formula, system, theory, remark, result
OH-terminated amorphous HfO₂ (6.7 groups/nm²) bearing O-Ru(PhEt)(Et-chd·H)* formed from Ru(PhEt)(Et-chd) and O-H*, "reaction Ru(PhEt)(Et-chd·H)* + H2 → Ru(Et-chd·H)(H2)* + PhEt (with further changes of bonds), 1.19 nm² supercell", HSE06-D3(BJ)//r2SCAN+rVV10, not checked against measurements; one patch of a glass that a learned potential made; other bonds change too; the precursor's own reaction is doubtful, "final-state energy with products adsorbed, relative to reactants at infinite separation -0.29 eV; ΔE_rxn (separated reactants → separated products) 0.01 eV; product desorption energy 0.30 eV"
bare Cu(111), "reaction [C6H6N]* + Ru(EtCp)2 → EtCp* + [C6H6N]Ru(EtCp) (Ru(EtCp)2 = bis(ethylcyclopentadienyl)ruthenium) at a full inhibitor layer of aniline (bound by aniline → C6H6N* + ½ H2; 5.4 per nm²), less one molecule per cell,, 1.48 nm² cell, gas at 10 Pa", transition-state theory on optB88-vdW//r2SCAN+rVV10, "not checked against measurements; a higher saddle may lie on the way; a surface atom is drawn up, over an unknown barrier; an inhibitor lifts off the surface, over an unknown barrier; from a constrained structure, not a true saddle; the products lie above the transition state; with estimated vibrations", "log10 k_fwd (k_fwd in s⁻¹, adsorbed reactant) at 250 °C -19.1"
"TiN(111), with a full layer of O in the places of the next N, and H on one O in three, carrying the product of O-H* + CoCp(CO)2 → O-Co(CO)2* + CpH", "reaction Co(CO)2* + H2 → Co(CO)(H2)* + CO, 0.93 nm² supercell", r2SCAN+rVV10, the precursor's own reaction is doubtful, dTS(Co–H) of the bond formed in the reaction 1.54 Å; dTS(Co–C) of the bond cleaved in the reaction 2.77 Å; lower bound on the imaginary frequency of the transition state 64 1/cm; ZPE(TS) − ZPE(separated reactants) 0.13 eV
clean W(110) surface, "reaction Mo(MeCp)(CO)2(NO) → Mo(MeCp)(CO)2(NO)* (between the inhibitors; Mo(MeCp)(CO)2(NO) = dicarbonyl(methylcyclopentadienyl)(nitrosyl)molybdenum) at a full inhibitor layer of butanethiol (bound by BuSH → C4H9S* + ½ H2; 6.1 per nm²), less one molecule per cell,, 1.48 nm² supercell", r2SCAN+rVV10, not checked against measurements; the reference layer relaxed to a lower form, "final-state energy with products adsorbed, relative to reactants at infinite separation -2.41 eV"
amorphous SiO2 with 4.1 OH per nm², "reaction O-H* + Ir(MeCp)(chd) → O-Ir(MeCp)(chd·H)* (Ir(MeCp)(chd) = (1,3-cyclohexadiene)(methylcyclopentadienyl)iridium) at a full inhibitor layer of (dimethylamino)trimethylsilane (bound by SiMe3(NMe2) + H* → SiC3H9* + C2H7N; 2.8 per nm²), less one molecule per cell,, 1.45 nm² cell", r2SCAN+rVV10, one patch of a glass that a learned potential made; the slab has a lower form, Bader charge of the reacting Ir atom at the transition state 0.63 e; Bader charge of the reacting C atom at the transition state -0.17 e
"amorphous MoO₃ slab with a surface OH density of 4.1 per nm², modeling the native oxide on molybdenum", "(2,4-dimethylpentadienyl)(ethylcyclopentadienyl)ruthenium adsorbed, 10 Pa gas pressure, 1.46 nm² cell", transition-state theory on rev-vdW-DF2//r2SCAN+rVV10, not checked against measurements; an electron probably moves on adsorption; its electronic state is in doubt; one patch of a glass that a learned potential made; the adsorbed molecule is an ion, "log10 of the equilibrium site occupancy (fraction of sites) by the intact molecule at 250 °C, neglecting reactions -1.9"
H-terminated 4H-SiC(0001) (one H per surface Si atom), "reaction Si-H* + Hf(MeCp)2Me(OMe) → Si-OMe* + HfH(MeCp)2Me (Hf(MeCp)2Me(OMe) = methoxo(methyl)bis(methylcyclopentadienyl)hafnium), 0.98 nm² supercell", ωB97M-V//r2SCAN+rVV10, r2SCAN+rVV10 missed its lab check on barriers; a lower path may exist; on the hexagonally stacked one of this polytype's two terraces, activation barrier from the adsorbed state 2.45 eV; transition-state energy relative to the separated reactants 1.67 eV
a-Al₂O₃ (7.2 OH/nm²), "reaction O-H* + MoF6 → O-MoF5* + HF at a full inhibitor layer of butylphosphonic acid (bound by BuPO3H2 + OH* → PC4H10O3* + H2O; 5.4 per nm²), 10 Pa gas pressure, 1.11 nm² cell", transition-state theory on rev-vdW-DF2//r2SCAN+rVV10, "not checked against measurements; from a constrained structure, not a true saddle; one patch of a glass that a learned potential made; the reference layer relaxed to a lower form; the slab has a lower form; with estimated vibrations", "log10 k_fwd (k_fwd in s⁻¹, adsorbed reactant) at 400 °C -29.5"